At the BEEF-vdW on rescaled rev-vdW-DF2 geometries level, O diffusion into the Si-terminated ZrSi₂(021) surface (axes labelled so that c < a < b, coverage 1.6 nm⁻² O, lowest-energy site on the surface to lowest-energy site ≤ 2.58 Å below it) (remark: not checked against measurements; a lower route may have been missed) shows an overall barrier height excluding zero-point energy of 2.81 eV.